Simulation summary

Within r²SCAN, Rh interstitial in a-TeO2 (charge -1, mean over cells' lowest sites) (remark: this method missed its lab check; a learned potential made the glass) is found to have a distance from Rh to its nearest atom of 2.06 Å.
Within r²SCAN, Rh interstitial in a-Zr2Al2O7 (charge +1, mean over cells' lowest sites) (remark: this method missed its lab check; a learned potential made the glass) is found to have a distance from Rh to its nearest atom of 2.03 Å.
Within r²SCAN, Rh interstitial in a-ZrO2 (charge 0, mean over cells' lowest sites) (remark: this method missed its lab check; a learned potential made the glass) is found to have a distance from Rh to its nearest atom of 2.09 Å.
Rh on Hf's site at the I2 stacking fault on (0001) in Hf in P63/mmc was studied in r²SCAN, where its distance from Rh to its nearest atom (on the site nearest the fault plane) equals 2.703 Å, its distance from Rh to its nearest atom (far from the fault) equals 2.641 Å and its relaxation volume (far from the fault) equals -7.9 Å³.
interstitial Rh in Si-rich a-SiN:H (13 at.% H) (charge 0, mean over cells' lowest sites) was studied in r²SCAN (remark: this method missed its lab check; the glass is a bond-switching model), where its distance from Rh to its nearest atom equals 2.17 Å.